| crystal | space group | case | functional | result |
|---|---|---|---|---|
| Cu3Pd | No. 139 | - | r2SCAN | lowest zone-centre optic mode frequency (negative when imaginary) 148.2 cm^-1; basal-plane ρe-ph at room temperature 2.306 μΩ-cm; e-ph resistivity at room temperature (I ∥ c) 1.946 μΩ-cm; electron-phonon coupling parameter 0.106; electron mean free path (EMFP) at room temperature 41.53 nm |
| InNi3 | No. 221 | uniaxially strained by +2.4% along [001] | HSE06 | lowest zone-centre optic mode frequency (negative when imaginary) 140.1 cm^-1 |
| VSb2 | No. 140 | (110)-plane biaxial strain: -3%, cell clamped out of plane | HSE06 | lowest zone-centre optic mode frequency (negative when imaginary) 133.3 cm^-1 |
| orthorhombic ScGdO3 | - | uniaxially strained by +1% along [100] | PBEsol | lowest zone-centre optic mode frequency (negative when imaginary) 80.21 cm^-1 |
| B1 ScSe | - | under biaxial strain of -0.75% in the (110) plane | r2SCAN | lowest zone-centre optic mode frequency (negative when imaginary) 238.1 cm^-1 |
| Cu2ZnSnS4 | I-4 | +3% uniaxial strain along [001] | r2SCAN | lowest zone-centre optic mode frequency (negative when imaginary) 78.49 cm^-1 |
| HgZn2AsI3 | No. 6 | - | LDA | lowest zone-centre optic mode frequency (negative when imaginary) 24.21 cm^-1 |
| LaAlPAs | P-4m2 | - | PBEsol | lowest zone-centre optic mode frequency (negative when imaginary) -43.33 cm^-1 |
| Sc2ZrPdPt2 | C2/c | - | SevenNet-0 (machine-learned potential) | lowest zone-centre optic mode frequency (negative when imaginary) -45.37 cm^-1 |
| InAgSr | No. 44 | under biaxial strain of -1.5% in the (001) plane | PET-OMAD-S (machine-learned potential) | lowest zone-centre optic mode frequency (negative when imaginary) 48.56 cm^-1 |
| Mn2B2Si | Cmmm | -2.4% biaxial strain in the (001) plane, other dimensions held | HSE06 | lowest zone-centre optic mode frequency (negative when imaginary) 197.8 cm^-1 |
| AgLi3Ba4As4 | No. 44 | - | PBEsol | lowest zone-centre optic mode frequency (negative when imaginary) 64.00 cm^-1 |
| cubic perovskite MgRbCl3 | - | under biaxial strain of -1% in the (110) plane | PBEsol | lowest zone-centre optic mode frequency (negative when imaginary) 66.10 cm^-1; average ε∞ 2.929; long-wavelength index of refraction (isotropic average) 1.712 |
| AlGaBeTe4 | No. 82 | - | PBEsol+D3(BJ)-ATM+SOC | lowest zone-centre optic mode frequency (negative when imaginary) 65.15 cm^-1 |
| Tl3H2F | No. 71 | 1.5 GPa | HSE06 | lowest zone-centre optic mode frequency (negative when imaginary) -508.1 cm^-1 |
| BaPO3 | Fm-3m | - | r2SCAN | lowest zone-centre optic mode frequency (negative when imaginary) -498.6 cm^-1 |
| RhAl3S6 | R-3 | +0.8% uniaxial strain along [0001] | PBEsol | lowest zone-centre optic mode frequency (negative when imaginary) 143.4 cm^-1 |
| Pb2Mg2SeTe3 | No. 115 | - | r2SCAN | lowest zone-centre optic mode frequency (negative when imaginary) -27.34 cm^-1 |
| Hf2Ir2BiSb | P-4m2 | - | PBEsol | lowest zone-centre optic mode frequency (negative when imaginary) 92.77 cm^-1 |
| Zn2Cd3STe4 | No. 8 | under biaxial strain of -3.6% in the (010) plane | PBEsol | lowest zone-centre optic mode frequency (negative when imaginary) 28.40 cm^-1 |
| Rh2HfSc | No. 225 | - | PBEsol | lowest zone-centre optic mode frequency (negative when imaginary) 131.4 cm^-1 |
| Ga3BP4 | No. 25 | - | r2SCAN | lowest zone-centre optic mode frequency (negative when imaginary) 102.2 cm^-1; average κL at room temperature 40.93 W/(m·K); directionally averaged lattice thermal conductivity at room temperature without isotope scattering 42.78 W/(m·K) |
| BaB2HfO6 | R-3 | -1% uniaxial strain along [11-20] | PBEsol | lowest zone-centre optic mode frequency (negative when imaginary) 72.66 cm^-1 |
| Cd4SSeTe2 | No. 111 | +4.5% [001]/[100] shear strain | PBEsol | lowest zone-centre optic mode frequency (negative when imaginary) 37.78 cm^-1 |
| Zn2As3Br | No. 15 | - | r2SCAN | lowest zone-centre optic mode frequency (negative when imaginary) 52.89 cm^-1; average κL at room temperature 4.776 W/(m·K); directionally averaged lattice thermal conductivity at room temperature without isotope scattering 4.817 W/(m·K) |
| GaB3Sb2As2 | No. 8 | uniaxially strained by +1% along [010] | PET-OMAD-S (machine-learned potential) | lowest zone-centre optic mode frequency (negative when imaginary) 68.30 cm^-1 |
| MgZr4SiC2 | No. 187 | - | SevenNet-0 (machine-learned potential) | lowest zone-centre optic mode frequency (negative when imaginary) 55.71 cm^-1 |
| MgY2ScO | P4/mmm | - | SevenNet-0 (machine-learned potential) | lowest zone-centre optic mode frequency (negative when imaginary) 107.2 cm^-1 |
| Fe3Se | No. 63 | - | PBEsol | lowest zone-centre optic mode frequency (negative when imaginary) 81.28 cm^-1 |
| Pd7Mn | No. 225 | fixed MnFe7 cell | HSE06 | lowest zone-centre optic mode frequency (negative when imaginary) 112.8 cm^-1 |
| SnHf2SSe5 | No. 8 | uniaxially strained by +3% along [010], zero transverse strain | r²SCAN+D3(BJ) | lowest zone-centre optic mode frequency (negative when imaginary) 46.65 cm^-1 |
| ZnSrBaGe | No. 160 | - | PET-OMat-S (machine-learned potential) | lowest zone-centre optic mode frequency (negative when imaginary) 47.33 cm^-1 |